Crystal, Space group, Case, Theory, Remark, Electron affinity [eV]
(010) Pb3SeTe2 surface, "C2/c, #15", 13.4 Å thick film, DFT (r2SCAN), -, 3.69
GaB2P2Sb, P3m1, "(11-20) surface, 7.2 Å film", hybrid DFT (HSE06), -, 4.35
MnTeMoO6, -, "neutral Mo vacancy (V(Mo)) in a sheet, 36 atoms/cell", DFT (r2SCAN), doubtful, 5.28
(11-20) Sn5STe4 surface, "R-3m, #166", 8.8 Å thick film, hybrid DFT (HSE06), -, 3.74
HfSeHBr, R3m, "sheet, 3 layers", r2SCAN+D3(BJ), doubtful, 6.38
HgGeSb2, I-42d, "(110) surface, 4.5 Å film", DFT (r2SCAN), -, 4.44
(100) MgPb4Se5 surface, "C2/m, #12", 6.1 Å thick film, hybrid DFT (HSE06), -, 3.29
(010) MgCdZn2Se4 surface, "Cm, #8", 10.3 Å thick film, r2SCAN+D3(BJ)-ATM, -, 3.77
TeAsCl, "P63mc, #186", "two-dimensional (2D) nanosheet, 1 layer thick", r2SCAN+rVV10, doubtful, 5.32
InGaWO6, P-421m, "(100) surface, 9.4 Å film", vdW-DF-cx, -, 5.79
(11-20) TlGeSbBr6 surface, "P312, #149", 10.7 Å thick film, DFT-PBEsol, -, 4.15
Sn2PtS5Se, "Cm, #8", "two-dimensional (2D) nanosheet, 1 layer thick", HSE06+D3(BJ), doubtful, 4.49
Cu2SnS2Se, Cmc21, "(110) surface, 17.3 Å film", DFT (r2SCAN), -, 4.90
(100) BaIn2Te4 surface, "P4/nbm, #125", 12.7 Å thick film, r2SCAN+D3(BJ)-ATM, -, 4.10
CoAlCl6, -, "Rh on the Co site (Rh(Co)) in a sheet, substitution level 1/4", DFT (r2SCAN), -, 5.50
MnBr2, "P63mc, #186", "two-dimensional (2D) nanosheet, N = 2 layers", EV93, -, 3.79